Simulation summary

With HSE06, we obtain for a S–N defect pair (S_O–N_O) in α-quartz O₂Si (lowest-energy structure taken separately for each charge) (remark: not checked against measurements) a change in formation energy at a hydrostatic volume change of -1.5% (charge +1, Fermi level at the valence band top) of -32 meV, a change in formation energy at a hydrostatic volume change of +1.5% (charge +1, Fermi level at the valence band top) of 49 meV, a change in formation energy at -2% biaxial strain in the (001) plane (charge +1, Fermi level at the valence band top) of -151 meV, a change in formation energy at +2% biaxial strain in the (001) plane (charge +1, Fermi level at the valence band top) of 240 meV, a change in formation energy at -1% strain under uniaxial stress along [100] in the most favourable orientation (charge +1, Fermi level at the valence band top) of -72 meV and a change in formation energy at +1% strain under uniaxial stress along [100] in the most favourable orientation (charge +1, Fermi level at the valence band top) of 16 meV.

With HSE06, we obtain for Be on Al's site next to Li on Al's site in wurtzite AlN (space group P63mc) (in its lowest form at each charge) (remark: the pair may not be bound; not checked against measurements) a change in formation energy at a hydrostatic volume change of -1.5% (charge -2, Fermi level at the valence band top) of -4 meV, a change in formation energy at a hydrostatic volume change of +1.5% (charge -2, Fermi level at the valence band top) of -10 meV, a change in formation energy at -2% biaxial strain in the (001) plane (charge -2, Fermi level at the valence band top) of 332 meV, a change in formation energy at +2% biaxial strain in the (001) plane (charge -2, Fermi level at the valence band top) of -475 meV, a change in formation energy at -1% strain under uniaxial stress along [100] in the most favourable orientation (charge -2, Fermi level at the valence band top) of 67 meV and a change in formation energy at +1% strain under uniaxial stress along [100] in the most favourable orientation (charge -2, Fermi level at the valence band top) of -88 meV.

With HSE06, we obtain for Ge on C's site next to Mg on C's site in C (space group Fd-3m) (in its lowest form at each charge) a change in formation energy at a hydrostatic volume change of -1.5% (charge -1, Fermi level at the valence band top) of 843 meV, a change in formation energy at a hydrostatic volume change of +1.5% (charge -1, Fermi level at the valence band top) of -828 meV, a change in formation energy at -2% biaxial strain in the (001) plane in the most favourable orientation (charge -1, Fermi level at the valence band top) of 1670 meV, a change in formation energy at +2% biaxial strain in the (001) plane in the most favourable orientation (charge -1, Fermi level at the valence band top) of -2284 meV, a change in formation energy at -1% strain under uniaxial stress along [110] in the most favourable orientation (charge -1, Fermi level at the valence band top) of 262 meV and a change in formation energy at +1% strain under uniaxial stress along [110] in the most favourable orientation (charge -1, Fermi level at the valence band top) of -634 meV.

Calculations on Ga on Mg's site next to Li on Mg's site in MgO (space group Fm-3m) (in its lowest form at each charge) with HSE06 (remark: not checked against measurements) yield a change in formation energy at a hydrostatic volume change of -1.5% (charge 0) of -33 meV, a change in formation energy at a hydrostatic volume change of +1.5% (charge 0) of 30 meV, a change in formation energy at -2% biaxial strain in the (001) plane in the most favourable orientation (charge 0) of -91 meV, a change in formation energy at +2% biaxial strain in the (001) plane in the most favourable orientation (charge 0) of 31 meV, a change in formation energy at -1% strain under uniaxial stress along [110] in the most favourable orientation (charge 0) of -22 meV and a change in formation energy at +1% strain under uniaxial stress along [110] in the most favourable orientation (charge 0) of 10 meV.

Calculations on a vacancy–S defect pair (V_Ga–S_P) in zinc blende GaP (lowest-energy structure taken separately for each charge) with HSE06 (remark: not checked against measurements) yield a change in formation energy at a hydrostatic volume change of -1.5% (charge -1, Fermi level at the valence band top) of -88 meV, a change in formation energy at a hydrostatic volume change of +1.5% (charge -1, Fermi level at the valence band top) of 66 meV, a change in formation energy at +2% biaxial strain in the (001) plane in the most favourable orientation (charge -1, Fermi level at the valence band top) of -106 meV, a change in formation energy at -1% strain under uniaxial stress along [110] in the most favourable orientation (charge -1, Fermi level at the valence band top) of -134 meV and a change in formation energy at +1% strain under uniaxial stress along [110] in the most favourable orientation (charge -1, Fermi level at the valence band top) of -30 meV.

With HSE06, we obtain for Cd on Ga's site next to Fe on Ga's site in wurtzite GaN (space group P63mc) (in its lowest form at each charge) (remark: not checked against measurements) a change in formation energy at a hydrostatic volume change of -1.5% (charge -1, Fermi level at the valence band top) of 180 meV, a change in formation energy at a hydrostatic volume change of +1.5% (charge -1, Fermi level at the valence band top) of -176 meV, a change in formation energy at -2% biaxial strain in the (001) plane (charge -1, Fermi level at the valence band top) of 310 meV, a change in formation energy at +2% biaxial strain in the (001) plane (charge -1, Fermi level at the valence band top) of -480 meV, a change in formation energy at -1% strain under uniaxial stress along [100] in the most favourable orientation (charge -1, Fermi level at the valence band top) of 14 meV and a change in formation energy at +1% strain under uniaxial stress along [100] in the most favourable orientation (charge -1, Fermi level at the valence band top) of -96 meV.

Calculations on a H–Sc defect pair (Hᵢ–Sc_Hf) in ordered Hf₀.₅Zr₀.₅O₂ (space group Pc) (ordered alloy, ground-state structure in each charge state) with HSE06 (remark: not checked against measurements) yield a change in formation energy at a hydrostatic volume change of -1.5% (charge 0) of 31 meV, a change in formation energy at a hydrostatic volume change of +1.5% (charge 0) of -35 meV, a change in formation energy at -2% biaxial strain in the (001) plane (charge 0) of 16 meV, a change in formation energy at +2% biaxial strain in the (001) plane (charge 0) of -37 meV, a change in formation energy at -1% strain under uniaxial stress along [100] (charge 0) of 5 meV and a change in formation energy at +1% strain under uniaxial stress along [100] (charge 0) of -4 meV.

Calculations on an Y–N defect pair (Y_Ge–N_O) in alpha-quartz GeO₂ (space group P3₁21) (lowest-energy structure taken separately for each charge) with HSE06 (remark: the supercell may bias an open shell's anisotropy; not checked against measurements) yield a change in formation energy at a hydrostatic volume change of -1.5% (charge 0) of 85 meV, a change in formation energy at a hydrostatic volume change of +1.5% (charge 0) of -88 meV, a change in formation energy at -2% biaxial strain in the (001) plane (charge 0) of 191 meV, a change in formation energy at +2% biaxial strain in the (001) plane (charge 0) of -209 meV, a change in formation energy at -1% strain under uniaxial stress along [100] in the most favourable orientation (charge 0) of -32 meV and a change in formation energy at +1% strain under uniaxial stress along [100] in the most favourable orientation (charge 0) of -78 meV.

With HSE06, we obtain for a vacancy–Al defect pair (V_O–Al_Sc) in cubic O₃Sc₂ (space group Ia-3) (lowest-energy structure taken separately for each charge) (remark: not checked against measurements) a change in formation energy at a hydrostatic volume change of -1.5% (charge +2, Fermi level at the valence band top) of -90 meV, a change in formation energy at a hydrostatic volume change of +1.5% (charge +2, Fermi level at the valence band top) of 79 meV, a change in formation energy at -2% biaxial strain in the (001) plane in the most favourable orientation (charge +2, Fermi level at the valence band top) of -48 meV, a change in formation energy at +2% biaxial strain in the (001) plane in the most favourable orientation (charge +2, Fermi level at the valence band top) of 249 meV, a change in formation energy at -1% strain under uniaxial stress along [110] in the most favourable orientation (charge +2, Fermi level at the valence band top) of -52 meV and a change in formation energy at +1% strain under uniaxial stress along [110] in the most favourable orientation (charge +2, Fermi level at the valence band top) of 6 meV.

With HSE06, we obtain for N on O's site next to Sb on Sn's site in rutile SnO2 (space group P42/mnm) (in its lowest form at each charge) (remark: the supercell may bias an open shell's anisotropy; not checked against measurements) a change in formation energy at a hydrostatic volume change of -1.5% (charge +1, Fermi level at the valence band top) of -2 meV, a change in formation energy at a hydrostatic volume change of +1.5% (charge +1, Fermi level at the valence band top) of 0 meV, a change in formation energy at -2% biaxial strain in the (001) plane (charge +1, Fermi level at the valence band top) of -11 meV, a change in formation energy at +2% biaxial strain in the (001) plane (charge +1, Fermi level at the valence band top) of -2 meV, a change in formation energy at -1% strain under uniaxial stress along [100] (charge +1, Fermi level at the valence band top) of -3 meV and a change in formation energy at +1% strain under uniaxial stress along [100] (charge +1, Fermi level at the valence band top) of -2 meV.

Calculations on a C–S defect pair (Cᵢ–S_Si) in c-Si (lowest-energy structure taken separately for each charge) with HSE06 yield a change in formation energy at a hydrostatic volume change of -1.5% (charge +1, Fermi level at the valence band top) of 56 meV, a change in formation energy at a hydrostatic volume change of +1.5% (charge +1, Fermi level at the valence band top) of -56 meV, a change in formation energy at -2% biaxial strain in the (001) plane in the most favourable orientation (charge +1, Fermi level at the valence band top) of -192 meV, a change in formation energy at +2% biaxial strain in the (001) plane in the most favourable orientation (charge +1, Fermi level at the valence band top) of -114 meV, a change in formation energy at -1% strain under uniaxial stress along [110] in the most favourable orientation (charge +1, Fermi level at the valence band top) of -15 meV and a change in formation energy at +1% strain under uniaxial stress along [110] in the most favourable orientation (charge +1, Fermi level at the valence band top) of -38 meV.

With HSE06, we obtain for C on O's site next to Ta on Hf's site in HfO2 (space group Pca21) (in its lowest form at each charge) (remark: not checked against measurements) a change in formation energy at a hydrostatic volume change of -1.5% (charge +3, Fermi level at the valence band top) of 85 meV, a change in formation energy at a hydrostatic volume change of +1.5% (charge +3, Fermi level at the valence band top) of -105 meV, a change in formation energy at -2% biaxial strain in the (001) plane (charge +3, Fermi level at the valence band top) of 216 meV, a change in formation energy at +2% biaxial strain in the (001) plane (charge +3, Fermi level at the valence band top) of -258 meV, a change in formation energy at -1% strain under uniaxial stress along [100] (charge +3, Fermi level at the valence band top) of 50 meV and a change in formation energy at +1% strain under uniaxial stress along [100] (charge +3, Fermi level at the valence band top) of -55 meV.

Calculations on an O–B defect pair (O_N–B_Si) in sinoite (N₂OSi₂) (lowest-energy structure taken separately for each charge) with HSE06 (remark: the pair may not be bound; not checked against measurements) yield a change in formation energy at a hydrostatic volume change of -1.5% (charge -2, Fermi level at the valence band top) of 25 meV, a change in formation energy at a hydrostatic volume change of +1.5% (charge -2, Fermi level at the valence band top) of -16 meV, a change in formation energy at +2% biaxial strain in the (001) plane (charge -2, Fermi level at the valence band top) of -313 meV, a change in formation energy at -1% strain under uniaxial stress along [100] (charge -2, Fermi level at the valence band top) of 31 meV and a change in formation energy at +1% strain under uniaxial stress along [100] (charge -2, Fermi level at the valence band top) of -61 meV.

Calculations on an In–Cu defect pair (In_Zn–Cu_Zn) in wurtzite OZn (lowest-energy structure taken separately for each charge) with HSE06 (remark: not checked against measurements) yield a change in formation energy at a hydrostatic volume change of -1.5% (charge 0) of 113 meV, a change in formation energy at a hydrostatic volume change of +1.5% (charge 0) of -116 meV, a change in formation energy at -2% biaxial strain in the (001) plane (charge 0) of 217 meV, a change in formation energy at +2% biaxial strain in the (001) plane (charge 0) of -278 meV, a change in formation energy at -1% strain under uniaxial stress along [100] in the most favourable orientation (charge 0) of 27 meV and a change in formation energy at +1% strain under uniaxial stress along [100] in the most favourable orientation (charge 0) of -45 meV.

With HSE06, we obtain for a Sr–Si defect pair (Sr_Zr–Si_Zr) in monoclinic O₂Zr (lowest-energy structure taken separately for each charge) (remark: not checked against measurements) a change in formation energy at a hydrostatic volume change of -1.5% (charge -2, Fermi level at the valence band top) of 367 meV, a change in formation energy at a hydrostatic volume change of +1.5% (charge -2, Fermi level at the valence band top) of -323 meV, a change in formation energy at -2% biaxial strain in the (001) plane (charge -2, Fermi level at the valence band top) of 205 meV, a change in formation energy at +2% biaxial strain in the (001) plane (charge -2, Fermi level at the valence band top) of -394 meV, a change in formation energy at -1% strain under uniaxial stress along [100] (charge -2, Fermi level at the valence band top) of 133 meV and a change in formation energy at +1% strain under uniaxial stress along [100] (charge -2, Fermi level at the valence band top) of -130 meV.

Calculations on a Rh interstitial defect in α-Al₂O₃ (lowest-energy structure taken separately for each charge) with HSE06 (remark: not checked against measurements) yield a change in formation energy at a hydrostatic volume change of -1.5% (charge +3, Fermi level at the valence band top) of 446 meV, a change in formation energy at a hydrostatic volume change of +1.5% (charge +3, Fermi level at the valence band top) of -430 meV, a change in formation energy at -2% biaxial strain in the (001) plane (charge +3, Fermi level at the valence band top) of 640 meV, a change in formation energy at +2% biaxial strain in the (001) plane (charge +3, Fermi level at the valence band top) of 23 meV, a change in formation energy at -1% strain under uniaxial stress along [100] in the most favourable orientation (charge +3, Fermi level at the valence band top) of 114 meV and a change in formation energy at +1% strain under uniaxial stress along [100] in the most favourable orientation (charge +3, Fermi level at the valence band top) of 5 meV.

With HSE06, we obtain for a vacancy–Cl defect pair (V_O–Cl_O) in Cu₂O (space group Pn-3m) (lowest-energy structure taken separately for each charge) (remark: not checked against measurements) a change in formation energy at a hydrostatic volume change of -1.5% (charge +1, Fermi level at the valence band top) of 20 meV, a change in formation energy at a hydrostatic volume change of +1.5% (charge +1, Fermi level at the valence band top) of -30 meV, a change in formation energy at -2% biaxial strain in the (001) plane in the most favourable orientation (charge +1, Fermi level at the valence band top) of 49 meV, a change in formation energy at +2% biaxial strain in the (001) plane in the most favourable orientation (charge +1, Fermi level at the valence band top) of 76 meV, a change in formation energy at -1% strain under uniaxial stress along [110] in the most favourable orientation (charge +1, Fermi level at the valence band top) of 19 meV and a change in formation energy at +1% strain under uniaxial stress along [110] in the most favourable orientation (charge +1, Fermi level at the valence band top) of 12 meV.

Calculations on a Pt-on-Ga substitution in zinc blende AsGa (space group F-43m) (lowest-energy structure taken separately for each charge) with HSE06 (remark: the spin is unsure) yield a change in formation energy at a hydrostatic volume change of -1.5% (charge +1, Fermi level at the valence band top) of -7 meV, a change in formation energy at a hydrostatic volume change of +1.5% (charge +1, Fermi level at the valence band top) of 7 meV, a change in formation energy at -2% biaxial strain in the (001) plane in the most favourable orientation (charge +1, Fermi level at the valence band top) of -207 meV, a change in formation energy at +2% biaxial strain in the (001) plane in the most favourable orientation (charge +1, Fermi level at the valence band top) of 22 meV and a change in formation energy at -1% strain under uniaxial stress along [110] in the most favourable orientation (charge +1, Fermi level at the valence band top) of -7 meV.

Calculations on an O–Mg defect pair (O_P–Mg_In) in zinc blende InP (lowest-energy structure taken separately for each charge) with HSE06 yield a change in formation energy at a hydrostatic volume change of -1.5% (charge 0) of -177 meV, a change in formation energy at a hydrostatic volume change of +1.5% (charge 0) of 167 meV, a change in formation energy at -2% biaxial strain in the (001) plane in the most favourable orientation (charge 0) of -237 meV, a change in formation energy at +2% biaxial strain in the (001) plane in the most favourable orientation (charge 0) of 191 meV, a change in formation energy at -1% strain under uniaxial stress along [110] in the most favourable orientation (charge 0) of -56 meV and a change in formation energy at +1% strain under uniaxial stress along [110] in the most favourable orientation (charge 0) of 50 meV.

Calculations on a Sc-on-Y substitution in cubic O₃Y₂ (space group Ia-3) (lowest-energy structure taken separately for each charge) with HSE06 (remark: the supercell may bias an open shell's anisotropy; not checked against measurements) yield a change in formation energy at a hydrostatic volume change of -1.5% (charge -1, Fermi level at the valence band top) of -64 meV, a change in formation energy at a hydrostatic volume change of +1.5% (charge -1, Fermi level at the valence band top) of 59 meV, a change in formation energy at -2% biaxial strain in the (001) plane in the most favourable orientation (charge -1, Fermi level at the valence band top) of -113 meV, a change in formation energy at +2% biaxial strain in the (001) plane in the most favourable orientation (charge -1, Fermi level at the valence band top) of 30 meV, a change in formation energy at -1% strain under uniaxial stress along [110] in the most favourable orientation (charge -1, Fermi level at the valence band top) of -41 meV and a change in formation energy at +1% strain under uniaxial stress along [110] in the most favourable orientation (charge -1, Fermi level at the valence band top) of -12 meV.

With HSE06, we obtain for Mo on In's site next to interstitial O in bixbyite In2O3 (space group Ia-3) (in its lowest form at each charge) (remark: not checked against measurements) a change in formation energy at a hydrostatic volume change of -1.5% (charge +3, Fermi level at the valence band top) of 110 meV, a change in formation energy at a hydrostatic volume change of +1.5% (charge +3, Fermi level at the valence band top) of -112 meV, a change in formation energy at -2% biaxial strain in the (001) plane in the most favourable orientation (charge +3, Fermi level at the valence band top) of 174 meV, a change in formation energy at +2% biaxial strain in the (001) plane in the most favourable orientation (charge +3, Fermi level at the valence band top) of -130 meV, a change in formation energy at -1% strain under uniaxial stress along [110] in the most favourable orientation (charge +3, Fermi level at the valence band top) of 14 meV and a change in formation energy at +1% strain under uniaxial stress along [110] in the most favourable orientation (charge +3, Fermi level at the valence band top) of -54 meV.

Calculations on an Ag-on-Zn substitution in zinc blende SZn (space group F-43m) (lowest-energy structure taken separately for each charge) with HSE06 (remark: not checked against measurements) yield a change in formation energy at a hydrostatic volume change of -1.5% (charge -1, Fermi level at the valence band top) of 50 meV, a change in formation energy at a hydrostatic volume change of +1.5% (charge -1, Fermi level at the valence band top) of -50 meV, a change in formation energy at -2% biaxial strain in the (001) plane in the most favourable orientation (charge -1, Fermi level at the valence band top) of -11 meV, a change in formation energy at +2% biaxial strain in the (001) plane in the most favourable orientation (charge -1, Fermi level at the valence band top) of -155 meV, a change in formation energy at -1% strain under uniaxial stress along [110] in the most favourable orientation (charge -1, Fermi level at the valence band top) of -30 meV and a change in formation energy at +1% strain under uniaxial stress along [110] in the most favourable orientation (charge -1, Fermi level at the valence band top) of -40 meV.

Calculations on a Bi–Al defect pair (Bi_Ge–Al_Ge) in diamond-cubic Ge (lowest-energy structure taken separately for each charge) with HSE06 yield a change in formation energy at a hydrostatic volume change of -1.5% (charge 0) of 121 meV, a change in formation energy at a hydrostatic volume change of +1.5% (charge 0) of -117 meV, a change in formation energy at -2% biaxial strain in the (001) plane in the most favourable orientation (charge 0) of 207 meV, a change in formation energy at +2% biaxial strain in the (001) plane in the most favourable orientation (charge 0) of -207 meV, a change in formation energy at -1% strain under uniaxial stress along [110] in the most favourable orientation (charge 0) of 48 meV and a change in formation energy at +1% strain under uniaxial stress along [110] in the most favourable orientation (charge 0) of -53 meV.

With HSE06, we obtain for a Mg–C defect pair (Mg_B–C_N) in cubic BN (lowest-energy structure taken separately for each charge) (remark: not checked against measurements) a change in formation energy at a hydrostatic volume change of -1.5% (charge +1, Fermi level at the valence band top) of 445 meV, a change in formation energy at a hydrostatic volume change of +1.5% (charge +1, Fermi level at the valence band top) of -443 meV, a change in formation energy at -2% biaxial strain in the (001) plane in the most favourable orientation (charge +1, Fermi level at the valence band top) of 621 meV, a change in formation energy at +2% biaxial strain in the (001) plane in the most favourable orientation (charge +1, Fermi level at the valence band top) of -960 meV, a change in formation energy at -1% strain under uniaxial stress along [110] in the most favourable orientation (charge +1, Fermi level at the valence band top) of 141 meV and a change in formation energy at +1% strain under uniaxial stress along [110] in the most favourable orientation (charge +1, Fermi level at the valence band top) of -289 meV.